According to r²SCAN, Mn2Rh2Sb [P4/nmm] has a density of 8.64 g/cm³, an energy above competing phases of 29 meV/atom, a cohesive energy of 4.44 eV/atom and a states at Fermi level of 0.32 per eV per atom. According to r²SCAN, PaCo2Al [Fm-3m] has a density of 9.77 g/cm³, an energy above competing phases of 112 meV/atom, a cohesive energy of 5.14 eV/atom and a states at Fermi level of 0.38 per eV per atom. According to HSE, Ca3BeV12O32 [P1] has a density of 3.23 g/cm³ and an energy above competing phases of 42 meV/atom. At the GGA-PBEsol level, IrAl6 [Cmcm] shows a density of 5.37 g/cm³, an energy above competing phases of 67 meV/atom and a states at Fermi level of 0.36 per eV per atom. At the r2SCAN+rVV10 level, Hf6Al3Ge4Si3Te2 [I-4m2] shows a density of 8.91 g/cm³, an energy above competing phases of 78 meV/atom, a cohesive energy of 5.42 eV/atom and a states at Fermi level of 0.29 per eV per atom. According to r2SCAN+U+rVV10, copper aluminate [I4_1/amd] has a density of 4.64 g/cm³ and an energy above competing phases of 46 meV/atom. Experiment gives CuAl2O4 (Fd-3m) a density of 4.532 g/cm³ (293 K). According to r²SCAN, ScNi2B2C [I4/mmm] has a density of 5.43 g/cm³, an energy above competing phases of -4 meV/atom, a cohesive energy of 6.07 eV/atom and a states at Fermi level of 0.54 per eV per atom. At the r²SCAN level, monoclinic lithium metazirconate [C2/c] shows a density of 4.19 g/cm³, an energy above competing phases of -18 meV/atom and a cohesive energy of 5.85 eV/atom. When it is measured, the density is 4.15 g/cm³. According to r2SCAN+rVV10, BiInO2(OH)2 [Cm] has a density of 6.45 g/cm³, an energy above competing phases of 111 meV/atom and a cohesive energy of 3.99 eV/atom. At the r²SCAN level, CmTi2O6 [C2/m] shows a density of 6.52 g/cm³, an energy above competing phases of 48 meV/atom and a cohesive energy of 6.57 eV/atom. According to r²SCAN, MgHf3N4 [Pm-3m] has a density of 11.33 g/cm³, an energy above competing phases of -18 meV/atom, a cohesive energy of 6.82 eV/atom and a states at Fermi level of 0.14 per eV per atom. At the r²SCAN level, LiSrCo25Ni15Al4B12 [R3m] shows a density of 7.74 g/cm³, an energy above competing phases of 54 meV/atom, a cohesive energy of 5.04 eV/atom and a states at Fermi level of 0.64 per eV per atom. According to r²SCAN, Y8Pd24B [Pm-3m] has a density of 9.80 g/cm³, a cohesive energy of 5.08 eV/atom and a states at Fermi level of 0.179 per eV per atom. At the r2SCAN+rVV10 level, Mg4ON2 [Fd-3m] shows a density of 2.76 g/cm³, an energy above competing phases of 115 meV/atom and a cohesive energy of 4.25 eV/atom. According to r²SCAN, Ti2TaW2C5 [P6_3/mmc] has a density of 11.22 g/cm³, an energy above competing phases of 88 meV/atom, a cohesive energy of 7.69 eV/atom and a states at Fermi level of 0.22 per eV per atom. At the r²SCAN level, Sc7O6N2 [Cmcm] shows a density of 4.36 g/cm³, an energy above competing phases of 42 meV/atom, a cohesive energy of 6.80 eV/atom and a states at Fermi level of 0.22 per eV per atom. At the r2SCAN+U level, Cs8Mo3AsO16 [P-1] shows a density of 4.31 g/cm³ and an energy above competing phases of 10 meV/atom. At the r²SCAN level, NbO(AsO4) [Pnma] shows a density of 3.72 g/cm³, an energy above competing phases of 10 meV/atom and a cohesive energy of 5.46 eV/atom. According to r²SCAN, Ca3Y4S8 [C2/m] has a density of 3.49 g/cm³, an energy above competing phases of 21 meV/atom, a cohesive energy of 5.48 eV/atom and a states at Fermi level of 0.23 per eV per atom. According to r2SCAN+rVV10, Ba2CuSi [R3m] has a density of 4.21 g/cm³, an energy above competing phases of 44 meV/atom, a cohesive energy of 3.66 eV/atom and a states at Fermi level of 0.72 per eV per atom. According to r²SCAN, Sc4HfSiO4(AsO4)4 [I4_1/a] has a density of 4.89 g/cm³, an energy above competing phases of 13 meV/atom and a cohesive energy of 5.84 eV/atom. At the r²SCAN level, RhNb2O6 [P4_2/mnm] shows a density of 6.18 g/cm³, an energy above competing phases of 96 meV/atom, a cohesive energy of 6.25 eV/atom and a states at Fermi level of 0.28 per eV per atom. According to BEEF-vdW, GdInTeO6 [P321] has a density of 6.59 g/cm³. According to GGA-PBEsol, Sc6Mg2B8F [P3m1] has a density of 3.26 g/cm³, an energy above competing phases of 26 meV/atom and a states at Fermi level of 0.50 per eV per atom.